First-principles data

1. tetragonal AlInP₂ (001) [zincblende (100)]/chalcopyrite MgGeP₂ (001) heterostructure, lattice match 2: r2SCAN+rVV10 with dielectric-dependent hybrid r2SCAN band edges (remark: not checked against measurements) band offset VBM(AlInP₂) − VBM(MgGeP₂) 0.04 eV
2. cubic C (100)/hexagonal Sc₂O₂S (0001) heterostructure: r2SCAN+rVV10 with HSE06 band edges band offset VBM(C) − VBM(Sc₂O₂S) 1.71 eV, band offset CBM(C) − CBM(Sc₂O₂S) 3.77 eV
3. trigonal GeO₂ (101̄0)/hexagonal BaNiO₃ (101̄0) heterostructure: r2SCAN+rVV10 with HSE06 band edges band offset VBM(GeO₂) − VBM(BaNiO₃) -0.59 eV, band offset CBM(GeO₂) − CBM(BaNiO₃) 1.68 eV
4. rhombohedral ZnGeO₃ (0001)/cubic C (111) heterostructure: r2SCAN+rVV10 with HSE06 band edges band offset VBM(ZnGeO₃) − VBM(C) -0.39 eV, band offset CBM(ZnGeO₃) − CBM(C) -1.25 eV
5. orthorhombic Sr₂Ta₂O₇ (010)/orthorhombic FeSe₂ (101) heterostructure: r2SCAN+rVV10 with HSE06 band edges band offset VBM(Sr₂Ta₂O₇) − VBM(FeSe₂) -1.85 eV, band offset CBM(Sr₂Ta₂O₇) − CBM(FeSe₂) 0.96 eV
6. tetragonal InGaSb₂ (100) [zincblende (110)]/orthorhombic LiC (112) heterostructure: r2SCAN+rVV10 with HSE06 band edges band offset VBM(InGaSb₂) − VBM(LiC) 3.73 eV, band offset CBM(InGaSb₂) − CBM(LiC) -0.83 eV
7. β-TeO₃ (101̄1)/wolframite NiWO₄ (010) heterostructure: r2SCAN+rVV10 with HSE06 band edges band offset VBM(TeO₃) − VBM(NiWO₄) -1.32 eV, band offset CBM(TeO₃) − CBM(NiWO₄) -2.01 eV
8. tetragonal CdGeAs₂ (101)/tetragonal AgAlSe₂ (101) heterostructure, lattice match 2: r2SCAN+rVV10 (remark: this method missed its lab check) band offset VBM(CdGeAs₂) − VBM(AgAlSe₂) 0.50 eV
9. trigonal BaMg₂Bi₂ (101̄1)/cubic antiperovskite Ca₃PN (100) heterostructure: r2SCAN+rVV10 with HSE06 band edges (remark: this method missed its lab check) band offset VBM(BaMg₂Bi₂) − VBM(Ca₃PN) 0.39 eV
10. Pbam PbZrO3(001) on Pnnm FeSe2(101): r2SCAN+rVV10 with HSE06 band edges band offset VBM(PbZrO₃) − VBM(FeSe₂) -0.25 eV, band offset CBM(PbZrO₃) − CBM(FeSe₂) 1.65 eV
11. orthorhombic BaTiO₃ (100)/orthorhombic SrBi₂Ta₂O₉ (100) heterostructure: r2SCAN+rVV10 with HSE06 band edges band offset VBM(BaTiO₃) − VBM(SrBi₂Ta₂O₉) -0.06 eV, band offset CBM(BaTiO₃) − CBM(SrBi₂Ta₂O₉) -0.29 eV
12. rhombohedral NaYS₂ (101̄4)/tetragonal Cu₂ZnSnSe₄ (001) heterostructure: r2SCAN+rVV10 with HSE06 band edges band offset VBM(NaYS₂) − VBM(Cu₂ZnSnSe₄) -1.39 eV, band offset CBM(NaYS₂) − CBM(Cu₂ZnSnSe₄) 1.07 eV
13. tetragonal SnO (001)/SiO₂ (001) [P4₃2₁2] heterostructure: r2SCAN+rVV10 with HSE06 band edges band offset VBM(SnO) − VBM(SiO₂) 4.82 eV, band offset CBM(SnO) − CBM(SiO₂) -2.53 eV
14. tetragonal AgGaSe₂ (101)/chalcopyrite MgGeP₂ (101) heterostructure, lattice match 2: r2SCAN+rVV10 with dielectric-dependent hybrid r2SCAN band edges (remark: this method missed its lab check) band offset VBM(AgGaSe₂) − VBM(MgGeP₂) 0.14 eV
15. P42/nmc ZrO2(100) on P-4m2 InGaSb2(100) [zincblende (110)]: r2SCAN+rVV10 with HSE06 band edges band offset VBM(ZrO₂) − VBM(InGaSb₂) -3.87 eV, band offset CBM(ZrO₂) − CBM(InGaSb₂) 1.74 eV
16. monoclinic Ba₃As₁₄ (011)/CdSb-type ZnAs (001) heterostructure: r2SCAN+rVV10 with HSE06 band edges band offset VBM(Ba₃As₁₄) − VBM(ZnAs) -0.56 eV, band offset CBM(Ba₃As₁₄) − CBM(ZnAs) 0.24 eV